Ru5Co3PtNi (P4mm); WC; magnetic moment per atom 0.26 Bohr magnetons per atom
TaNbCN (C2/m); r²SCAN; crystallographic density D_x 11.26 g/cm^3; average nearest-neighbor distance 2.190 angstrom; unit cell dimension a 10.46 angstrom; b-axis length 3.150 angstrom; unit-cell edge length c 5.454 angstrom; lattice parameter β (conventional cell) 100.1 °
NaSc2SbO6 (R3); GGA-PBEsol; shear modulus (VRH average) 62.02 GPa; E_VRH 160.5 GPa; elastic stiffness constant C11 234.3 GPa; elastic stiffness constant C12 110.2 GPa; elastic stiffness constant C13 73.61 GPa
Hf3TiC2S2 (P-3m1); SevenNet-l3i5 (machine-learned potential); average volume per atom 14.4 A^3/atom
C10H12Br2CuN4O2 (P-1), at p = 2 GPa; Hartree-Fock; magnetic moment per atom 0.03 Bohr magnetons per atom
Y2Ni4AlGe3 (P-4m2), under uniaxial strain of -3% in the [100] direction; HISS; calculated electronic band gap 0.00 eV
Cu2MoCl6 (R-3); r2SCAN+rVV10; density of states within about 0.2 eV of the Fermi energy 0.490 states/eV per atom; degree of spin polarisation around E_F 99.95 %; highest spin moment of any atom 2.033 Bohr magnetons
Hf3Sn (Pm-3m); r²SCAN; density of states within about 0.2 eV of the Fermi energy 0.752 states/eV per atom; average v_F 3.310 10⁵ m/s
TaNb3As2N2 (Cm); r²SCAN; average volume per atom 14.1 A^3/atom
Cd3STe2 (Imm2), -3% (001) biaxial strain; r²SCAN; strain-induced change in total energy 8.480 meV/atom; average in-plane normal stress (+ tensile, − compressive) -1.387 GPa
CaSrPBr (R3m); DSH; calculated electronic band gap 2.81 eV
Hg2Zn5S7 (I-4m2), -3% biaxial strain parallel to (001), zero out-of-plane strain; GGA-PBEsol; m_h* (harmonic average over directions) 0.351 m_0; strain-induced change in total energy 19.35 meV/atom; average in-plane normal stress (+ tensile, − compressive) -5.298 GPa
Y3Ir2AgIn3 (P-62m), at p = 8 GPa; HSE; calculated electronic band gap 0.00 eV
CmPd3 (Pm-3m), under uniaxial strain of -1.5% in the [110] direction; HSE; magnetic moment per atom 0.00 Bohr magnetons per atom
WN (P63mc), +0.8% (0001) biaxial strain; GGA-PBEsol (remark: doubtful); strain-induced change in total energy 1.937 meV/atom
Cs2Li2RhO4 (Immm); SevenNet-l3i5 (machine-learned potential) (remark: without LO-TO splitting); ω_max(Γ) 811 1/cm
CePdSi (P63/mmc); SevenNet-0 (machine-learned potential); K_0 101 GPa
HgMoO4 (P2/c); GGA-PBEsol (remark: doubtful: two programs disagree under PBEsol); median optical excitation energy 4.515 eV
Sr3Zn3SeTeS4 (C2); HSE; formation enthalpy -1.36 eV per atom
Ta2Ir12AlGa (I4/mmm); r²SCAN; density of states within about 0.4 eV of the Fermi energy 0.679 states/eV per atom
In4SnSe4 (Pa-3); GGA-PBEsol; average volume per atom 28.7 A^3/atom
NbSnPtTe6 (R3); LDA; density of states within about 0.2 eV of the Fermi energy 0.475 states/eV per atom
Ba2ZrHfO6 (P4/mmm); GGA-PBEsol (remark: without LO-TO splitting); ω_max(Γ) 734 1/cm
CaNiSi2 (R-3m); GGA-PBEsol; formation enthalpy -0.63 eV per atom
TaIrSi (Pnma); r²SCAN; K_0 279 GPa
C3H6N8 (P-1), +2% biaxial strain parallel to (001), zero out-of-plane strain; r2SCAN+D3(BJ) (remark: doubtful); conduction-band effective mass 4.22 m_0
In2Ga2Sb3As (R3m); PET-OMAD-S (machine-learned potential); formation enthalpy -0.08 eV per atom
HfTaSnSe6 (Cm), at p = 3 GPa; rev-vdW-DF2; average volume per atom 22.9 A^3/atom
LiAcFeH6 (P3m1); GGA-PBEsol (remark: doubtful); one-third of the trace of the high-frequency dielectric tensor 7.618; mean long-wavelength refractive index 2.760
Mg2Zn3STe4 (R3m); optPBE-vdW; calculated electronic band gap 0.68 eV
SrMgAl3 (I-4m2); SevenNet-0 (machine-learned potential); lowest zone-center optical phonon frequency (negative if imaginary) 86.08 1/cm
AgBC4N4 (P-43m), -1.6% (001) biaxial strain; PET-OMat-S (machine-learned potential); strain-induced change in total energy 0.531 meV/atom; average in-plane normal stress (+ tensile, − compressive) -0.254 GPa